Simulation summary

Task: estimate the harmonic transition-state theory on RPBE//rev-vdW-DF2 result for the reaction of 1,3-cyclohexadiene (chd*) to cyclo[CH2CHCHCHCHCH]* + H* on PF3-covered Rh(111) with 3.0 PF3 per nm² (1.01 nm² cell, chd: 1,3-cyclohexadiene) (remark: any barrier to entering the layer is left out; the saddle is mainly another motion than the bond's breaking; may be too fast, as any rise to the separated fragments isn't counted).
Answer: log10 of the reactive sticking coefficient at 300 °C, neglecting site blocking by the layer -8.6

Task: estimate the PBEsol on rescaled r2SCAN geometries result for an isolated 1.13 nm thick (11-20) slab of molybdenum monophosphide (MoP) (space group P-6m2, No. 187) (thickness: 7 atomic layers, adsorbate: F (ordered, top side only), coverage: 5.6 atoms/nm²) (remark: functionals differ widely on its moments).
Answer: largest atomic moment, m_max 0.00 μ_B

Q: What does PBEsol on HSE06 geometries give for the complex formed by substitutional lanthanum on the zirconium site and substitutional tantalum on the zirconium site in monoclinic zirconium(IV) oxide (space group P21/c, No. 14) (charge -1, spin 1/2, about C1 symmetry, nucleus: Ta with 7 O at 1.99 to 2.25 Å, part of the defect and with the most spin) (remark: transition-metal guests' couplings missed their lab check; the orbital term is left out, and may be large; the isotropic part lacks core polarization)?
A: The tantalum-181 axial hyperfine constant (A∥ − a)/2 is -51.4 MHz.

Q: What does rev-vdW-DF2 give for Cu(acac)2 adsorbed on Al/Cu-terminated θ-CuAl2(101) (acac: acetylacetonate) (remark: this method missed its lab check; some starts fell apart, so it may be short-lived)?
A: The surface binding energy of the adsorbate, Eb (negative if bound) is -4.47 eV and the formation energy ΔEf with respect to solid copper and gaseous CH4, H2O and H2 is 7.39 eV.

Task: estimate the optB88-vdW//rev-vdW-DF2 result for the overall deposition reaction CoH(PF3)4(g) + 2 SiH3N(CH3)2(g) → CoSi2(s) + 2 HN(CH3)2(g) + 4 PF3(g) + 5/2 H2(g) (remark: this method missed its lab check, putting depositions too far uphill).
Answer: ZPE-uncorrected reaction energy (electronic energies only) 1.17 eV, ΔG_rxn (200 °C, each gas at 1 bar) -2.68 eV, ΔG_rxn (300 °C, each gas at 1 bar) -3.43 eV and ΔG_rxn (400 °C, each gas at 1 bar) -4.17 eV

Q: What does DFT (r2SCAN) give for Cd on Al's site in YAl3N4 (space group Cm) (an ordered alloy, on the 2a site with 4 N neighbours at a mean 1.96 Å)?
A: The Bader charge on Cd for defect charge state q = -1 is 0.89 e.

Task: estimate the PBEsol on r2SCAN geometries result for substitutional Sn on the W site in amorphous Ta40W35Si25 (avg. over sites) (remark: not checked against measurements; a learned potential made the glass; only 1 site gave a value; sites were chosen for an easy hop of the host's atom).
Answer: vacancy binding energy, Eb, with a neighbouring W vacancy (positive if attractive) 0.15 eV, jump barrier into an adjacent tungsten vacancy 1.04 eV and vacancy-mechanism activation energy referenced to W self-diffusion, ΔEm − Eb with Eb positive for attraction -1.84 eV

Task: estimate the r2SCAN+rVV10//rev-vdW-DF2 result for the surface reaction NH3_ad → NH2_ad + H_ad on Si-terminated NbSi2(10-12) in the presence of 5.9 coadsorbed N per nm² (in-plane cell area 1.53 nm²) (remark: the same calculation in rev-vdW-DF2 missed its lab check on clean surfaces' barriers; the layer has a lower arrangement that the search missed; the surface itself rearranges; counts from the reactant's rearranged layer; the top may be too high, as its layer is in a higher form than the reactant's; any barrier to entering the layer is left out).
Answer: TS energy vs. gas-phase reactant -0.18 eV

Q: What does r2SCAN on r2SCAN+rVV10 geometries give for a C atom (bonded to 3 H and In; one of 3 alike) of intact adsorbed InMe3 on surface-hydroxylated anatase TiO2(001) (4.7 OH_t/nm²) (surface coverage 0.78 nm⁻²) (remark: the real surface's full reconstruction is left out)?
A: The ground-state QTAIM charge of C is -0.39 e, the Bader charge of C with the core hole (hole charge included) is -1.20 e, the Bader electron gain ΔN of the adsorbate in response to core ionization (overestimates the transferred charge) is 0.08 and the highest minus lowest initial-state C 1s core-level shift (CLS) among like atoms is 0.11 eV.

Q: What does r2SCAN molecular dynamics give for the recoil ejection of OH from the surface of initially bare monoclinic HfO2(-111), then modified (added HBr: 0.8 per nm²) (kick along the outward normal to the group OH as a whole, which has 2 O-Hf bonds to the surface and whose O lies 1.11 Å below the highest atom, 1.31 nm² cell at 0 K) (remark: not checked against measurements)?
A: The estimated final outward KE of escaped OH following a recoil of 7.527 eV is 0.26 eV and the estimated final outward KE of escaped OH following a recoil of 9.323 eV is 2.29 eV.

Q: What does LC-ωPBE-D3(BJ)/SMD//B3LYP-D4 give for the Ge–Ge bond-breaking reaction of NH4⁺/HF2⁻ with Ge(OH)3-GeH3, a cluster model for germanium, in water (associative mechanism, 3 additional explicit waters, preformed etchant complex at 1 mol/L) (remark: this method missed its lab check)?
A: The Gibbs free energy of the reactant complex relative to the separated reactants at 25 °C is 31.5 kJ mol⁻¹, the Gibbs free energy of the first transition state (Ge-F bond formation and H transfer) relative to the separated reactants at 25 °C is 48.5 kJ mol⁻¹, the ΔG for forming the first intermediate, an adduct, from the separate reactants at 25 °C is 32.9 kJ mol⁻¹, the Gibbs energy change from the separated reactants to transition state 2 (Ge–Ge bond scission) at 25 °C is 163.0 kJ mol⁻¹, the second-intermediate free energy referenced to the free reactants (bond broken, entering group bonded to the centre, 25 °C) is 154.7 kJ mol⁻¹ and the G(TS3, H transfer) − G(isolated reactants) at 25 °C is 158.7 kJ mol⁻¹.

Q: What does DFT (r2SCAN) give for the complex formed by a substitutional gold atom and the lithium interstitial in diamond cubic elemental silicon (space group Fd-3m, No. 227) (overall spin moment 3 μB when the defect charge is +1, 2 μB when it is 0) (remark: the spin is unsure; a lower electronic state was found; such values missed their lab check)?
A: The Franck–Condon energy EFC in final charge state +1, from the ground-state geometry of initial charge state 0 is 0.07 eV, the SHR in charge state +1, from the geometry of charge state 0 is 2.9, the ħω_eff, charge state q = +1, along the +1/0 configuration coordinate is 24 meV, the Franck–Condon energy EFC in final charge state 0, from the ground-state geometry of initial charge state +1 is 0.07 eV, the SHR in charge state 0, from the geometry of charge state +1 is 2.8 and the ħω_eff, charge state q = 0, along the +1/0 configuration coordinate is 25 meV.